First-principles data

crystal	space group	case	functional	remark	result
half-Heusler TiPtGe	F-43m	Bi substituting for Pt, 12.5% Bi	DFT-PBEsol	doubtful: the moment doesn't fit the electron count, so bands are partly filled on this k-mesh	net spin magnetic moment per cell 2.837 μ_B; maximum spin magnetic moment on a single atom 0.422 μ_B
CsTiTeSe	Cc	-	DFT-r2SCAN	-	S-wave velocity of the polycrystalline material 1.174 km/s; Debye temperature from elastic constants 114.6 K
TiRh2	-	(010) film, about 8 Å thick, with Co for the outermost Rh	DFT-r2SCAN	doubtful	net spin moment 0.43 μB/atom
ZrPtIn	F-43m	neutral missing platinum atom, supercell of 24 atoms	DFT-PBEsol	-	DOS within ~0.4 eV of EF 1.074 states/eV per atom
Nb2CSSe	P3m1	silicon replacing carbon, substitution level 1/7	TM	doubtful: it includes the strain energy of another functional's geometry	energy of substitution 2.15 eV
Ir3Si	I4/mcm	-	SG4	doubtful: the average over energy may be far from the value at the Fermi level itself, and can even change the other way	DOS within ~0.4 eV of EF 0.578 states/eV per atom
VMoN	P4/nmm	(100) surface, 4.3 Å film	PBEsol+DMFT	-	maximum long-time d-shell magnetic moment in the paramagnetic phase 0.438 μ_B; largest equal-time local magnetic moment of any d shell 1.856 μ_B; quasiparticle mass enhancement 1.332
inverse spinel nickel aluminate	Imma	neutral interstitial lithium, supercell of 28 atoms	DFT-PBEsol	-	net spin magnetic moment per cell 6.997 μ_B; maximum spin magnetic moment on a single atom 1.526 μ_B
ordered In0.5Ga0.5P0.25As0.75	Pm	neutral missing indium atom (site 3 of 4), 32-atom supercell, elemental reference states	DFT-r2SCAN	doubtful	E_f 3.67 eV
Hf2AgS4	Fd-3m	-	PET-MAD-S 1.6 (machine-learned potential)	-	polycrystalline shear modulus in the Voigt-Reuss-Hill approximation 21.39 GPa; VRH Young's modulus 59.34 GPa; single-crystal elastic constant C11 106.9 GPa; single-crystal elastic constant C12 78.07 GPa; single-crystal elastic constant C44 27.88 GPa; Voigt-Reuss-Hill Poisson ratio ν_VRH 0.387
ordered Hf0.25Zr0.75Se2	R-3m	two-dimensional crystal, thickness 1 layer	HISS+SOC	-	ionization potential (IP) 6.30 eV
Fe6GaGe	P4/mmm	lead replacing germanium, substitution level 1/4	DFT-r2SCAN	-	lattice parameter along the a axis 3.684 Å; c-axis lattice parameter 7.346 Å; mean dopant–neighbour distance over the 12 closest atoms 2.679 Å; change in cell volume per atom 2.720 %